DFT results

r2SCAN gives amorphous Si87Zr13 oxide (remark: a learned potential made the glass) a static k value of 4.67. r2SCAN gives Si$_{31.9}$Ca$_{7.5}$O$_{39.4}$N$_{21.2}$ glass (remark: a learned potential made the glass) a static k value of 7.21. r2SCAN predicts that Al-Ti-Sc-O glass (cation ratio Al:Ti:Sc = 56:29:15) (remark: a learned potential made the glass) has a static k value of 14.8. r2SCAN predicts that (Zr$_{0.53}$Ti$_{0.47}$)O$_2$ glass (remark: a learned potential made the glass) has a static k value of 26.3. r2SCAN predicts that silicon-nitrogen-oxygen glass (53 at.% Si, 39 at.% N and 8 at.% O, density 2.788 g/cm³) (remark: a learned potential made the glass) has a static k value of 10.3. r2SCAN gives Si$_{0.693}$C$_{0.307}$:H glass (25 at.% H, density 2.187 g/cm³) (remark: a learned potential made the glass) a static k value of 12.1. r2SCAN predicts that Si-Al-Zr-Na-O glass (cation ratio Si:Al:Zr:Na = 55:17:16:12) (remark: a learned potential made the glass) has a static k value of 6.92. r2SCAN gives amorphous Si29In17Se54 (remark: a learned potential made the glass) a static k value of 13.9. r2SCAN gives IGZO glass (In:Zn:Ga = 50:35:15) (remark: a learned potential made the glass) a static k value of 14.4. r2SCAN predicts that HZO glass (Hf:Zr = 58:42) (remark: a learned potential made the glass) has a static k value of 21.7. r2SCAN gives Si$_{20.5}$Ba$_{13.8}$Zr$_{5.1}$O$_{52.2}$N$_{8.5}$ glass (remark: a learned potential made the glass) a static k value of 11.3. r2SCAN gives Hf-doped In$_2$O$_3$ glass (9 cation % Hf) (remark: a learned potential made the glass) a static k value of 17.6. r2SCAN gives Al$_{34.7}$Si$_{5.2}$Y$_{3.5}$O$_{34.5}$N$_{22.1}$ glass (remark: a learned potential made the glass) a static k value of 9.87. r2SCAN gives Ga-Zn-Sn-Si-O glass (cation ratio Ga:Zn:Sn:Si = 30:29:24:17) (remark: a learned potential made the glass) a static k value of 11.6. r2SCAN gives germanium-arsenic-selenium-sulfur glass (46 at.% Ge, 11 at.% As, 31 at.% Se and 12 at.% S) (remark: a learned potential made the glass) a static k value of 19.1. r2SCAN gives Ta-doped Al$_2$O$_3$ glass (17 cation % Ta) (remark: a learned potential made the glass) a static k value of 10.8. r2SCAN gives Al$_{24.4}$Hf$_{14.9}$O$_{49.2}$N$_{11.5}$ glass (remark: a learned potential made the glass) a static k value of 13.2. r2SCAN gives Al-Si-Hf-O glass (cation ratio Al:Si:Hf = 55:28:17) (remark: a learned potential made the glass) a static k value of 8.16. r2SCAN gives La-Ti-O glass (cation ratio La:Ti = 50:50) (remark: a learned potential made the glass) a static k value of 23.9. r2SCAN predicts that amorphous In50Sn29Zn21 oxide (remark: a learned potential made the glass) has a static k value of 15.4. r2SCAN predicts that Ga-doped SnO$_2$ glass (24 cation % Ga) (remark: a learned potential made the glass) has a static k value of 14.2. r2SCAN gives germanium-arsenic-selenium glass (35 at.% Ge, 17 at.% As and 48 at.% Se) (remark: a learned potential made the glass) a static k value of 13.7. r2SCAN gives Hf-Ta-Lu-O glass (cation ratio Hf:Ta:Lu = 43:30:27) (remark: a learned potential made the glass) a static k value of 18.0. r2SCAN predicts that Si$_{0.224}$B$_{0.776}$:H glass (33 at.% H, density 1.622 g/cm³) (remark: a learned potential made the glass) has a static k value of 8.62. r2SCAN gives Al$_{20.9}$Mg$_{10.4}$Zr$_{6.7}$Si$_{3.8}$O$_{49.5}$N$_{8.7}$ glass (remark: a learned potential made the glass) a static k value of 11.2. r2SCAN gives La-Al-Hf-Si-O glass (cation ratio La:Al:Hf:Si = 41:28:17:14) (remark: a learned potential made the glass) a static k value of 15.0. r2SCAN gives Si-P-Zn-La-O glass (cation ratio Si:P:Zn:La = 53:21:19:7) (remark: a learned potential made the glass) a static k value of 6.18. r2SCAN gives Zr-Al-Ta-O glass (cation ratio Zr:Al:Ta = 44:37:19) (remark: a learned potential made the glass) a static k value of 17.0. r2SCAN predicts that amorphous Ge22Sb22Se34Te22 (remark: a learned potential made the glass) has a static k value of 25.9. r2SCAN predicts that amorphous Y46Hf38Al16 oxynitride with 35% N (remark: a learned potential made the glass) has a static k value of 19.5. r2SCAN gives Zn-In-Hf-Ga-O glass (cation ratio Zn:In:Hf:Ga = 46:26:15:13) (remark: a learned potential made the glass) a static k value of 15.1. r2SCAN predicts that Si/Al-doped HfO$_2$ glass (13 cation % Si and 8 cation % Al) (remark: a learned potential made the glass) has a static k value of 15.6.